DFT results

At the DFT-r2SCAN level, monoclinic potassium lutetium bromide K3LuBr6 [C2/m] shows a mean electron effective mass of 0.40 electron masses.

According to DFT-PBEsol, RaSe2 [C2/c] has a mean electron effective mass of 0.21 electron masses.

According to DFT-r2SCAN, tetragonal ordered Cs0.5Rb1.5S [P-4m2] has a mean electron effective mass of 0.36 electron masses.

According to DFT-r2SCAN, monoclinic ordered AlP0.5As0.5 [C2/m] (remark: doubtful) has a mean electron effective mass of 0.21 electron masses.